Calculated properties

TASK on r²SCAN geometries gives GaN (P63mc) with Ca on 6.25% of the Ga sites (2.7×10²¹ cm⁻³) (periodic array of neutral dopants, at the undoped r2SCAN lattice, no spin-orbit coupling) (remark: not checked against measurements; one dopant per cell can't show mixed charge states) a free-carrier-to-dopant ratio n_free/N_dop (carriers in host bands) of 0.00. ωB97M-V/SMD//B3LYP-D4 predicts that the aqueous cleavage of the Si-N bond of Si(CH3)(NH2)2-NHSiH3 (a cluster model of SiCN) by two HF (3 further explicit waters, etchant at 1 mol/L, its parts already together, an alternative to the lowest path found, associative path) (remark: this method missed its lab check; ωB97M-V's Si-N barriers are far below those from measured etch rates) has a Gibbs energy of activation at 25 °C taken as the largest increase from the reactants or any preceding minimum of 40.9 kJ mol⁻¹. harmonic transition-state theory on optB88-vdW//rev-vdW-DF2 predicts that the reaction Rh(Me-amd)(CO)2* → Rh(CO)2* + Me-amd* on Rh(111) precovered with 7.6 CO per nm² (1.57 nm² cell, Me-amd: N,N'-dimethylacetamidinate) (remark: the same calculation in rev-vdW-DF2 missed its lab check on clean surfaces' barriers; may be too fast, as any rise to the separated fragments isn't counted) has a log10(k1/s⁻¹), forward step, T = 200 °C of 11.0, a log10(k1/s⁻¹), forward step, T = 300 °C of 11.6 and a log10(k1/s⁻¹), forward step, T = 400 °C of 12.0. HSE06 gives a defect pair of a substitutional Si impurity at the Hf site and a substitutional Nb impurity at the Hf site (SiHf–NbHf) in baddeleyite-type hafnium(IV) oxide (most favourable atomic arrangement for each defect charge) (remark: not checked against measurements) a shift of the defect formation energy on -1.5% hydrostatic volume change, q = +1, Fermi level pinned at the valence band maximum of -107 meV, a shift of the defect formation energy on +1.5% hydrostatic volume change, q = +1, Fermi level pinned at the valence band maximum of 86 meV, a change in defect formation energy at -2% biaxial strain in the (001) plane for charge state +1, with the Fermi level at the VBM of -480 meV, a change in defect formation energy at +2% biaxial strain in the (001) plane for charge state +1, with the Fermi level at the VBM of 171 meV, a ΔEf (q = +1, EF = E_VBM) at -1% strain under uniaxial stress along [100] of -35 meV and a ΔEf (q = +1, EF = E_VBM) at +1% strain under uniaxial stress along [100] of 27 meV. r²SCAN on r²SCAN+rVV10 geometries predicts that a slab model of the monoclinic HfO2 (-111) surface (P21/c, free-standing, 6 cation layers) (bare, defects per 44 Å²: 2 Lu on Hf and 1 V_O, dopant position: cation layer 2 (surface = 1)) (remark: not checked against measurements; includes a move of the O vacancy to the surface) has a Lu dopant solution energy vs. bixbyite Lu2O3 taken in and monoclinic HfO2 expelled of 0.255 eV per Lu and a Δ(E_vac,near − E_vac,far) on doping (faces near to and far from the dopants) of -0.81 eV. RPBE on rescaled rev-vdW-DF2 geometries gives Rh in place of one Si atom in the top plane of the Si-terminated MnP-type RhSi(011) surface (axes b < a < c) (remark: the same calculation in rev-vdW-DF2 missed its lab check on pure metals) a substitution energy E_sub (Rh on the Si site, elemental solid reference states) of 2.26 eV and an E_segr from a like site at 4.2 Å depth to this site (negative if exothermic) of -0.95 eV. rev-vdW-DF2 predicts that Si_ad on the (110) face of Cu (most favorable site, 1.8 Si atoms nm⁻²) has a height h of Si above the top atoms of the bare surface of 1.07 Å, a Si–Cu nearest-neighbour distance of 2.38 Å and a Bader effective charge of Si of 0.14 e. HSE06 gives V_O–N complex near the a-Al2O3/a-InGa3Zn2O8 interface (1.2 Å into the a-Al2O3 from interface 1) (remark: one site in one model; the passivant doesn't stay bonded at the defect; this method missed its lab check) an A_iso(14N) of the atom with the highest spin population, q = +4 of 17.2 MHz. HSE06 gives an interstitial vanadium atom in zinc-blende Si0.5Ge0.5 in No. 216 (an ordered alloy, charge +1, spin 2, about Td symmetry, nucleus: Ge with 4 Si at 2.40 to 2.46 Å and 1 V at 2.81 Å, 2.81 Å from the atom with the most spin, mean of 6 alike) (remark: the ground state is unsure; a mean over unlike nuclei or directions; the isotropic part lacks core polarization) an isotropic ⁷³Ge hyperfine constant of 1.04 MHz and a ⁷³Ge dipolar hyperfine constant T (A∥ = a_iso + 2T) of -0.96 MHz. LAK on r²SCAN geometries predicts that Ti-substituted α-Ga2O3 (R-3c) ([Ti] = 2.6×10²¹ cm⁻³, 6.25% of Ga sites) (neutral dopants repeated periodically, r2SCAN lattice constants of the undoped host, site symmetry 1, SOC neglected) (remark: not checked against measurements; another form is close in energy, and other methods may prefer it) has a mag. moment/dopant of 1 Bohr magnetons, a spin magnetic moment at the Ti site of 0.88 Bohr magnetons and a contribution of Ti's neighbours to the magnetic moment of -0.01 Bohr magnetons. r2SCAN gives N on Ge's site next to Sn on Ge's site in diamond-cubic Ge in Fd-3m (net spin 0 μB at charge +1 and 1 μB at charge 0) (remark: depends on the cell's size; such barriers missed their lab check, and real ones can be far lower) a Marcus barrier for electron capture in charge state +1 of 0.95 eV, a classical barrier for hole capture at charge state 0 (configuration-coordinate diagram) of 0.05 eV and a hole capture barrier from Marcus theory (initial charge state 0) of 0.06 eV. r2SCAN gives Mn hopping between interstitial positions in rhombohedral lanthanum aluminium oxide (path: the lowest for long-range travel, charge +2) (remark: rough, as the host's stress is far from linear; a rival form or path lies close; not checked against measurements) a ΔVm (> 0 if the migration barrier rises under compression) of 3.2 Å^3.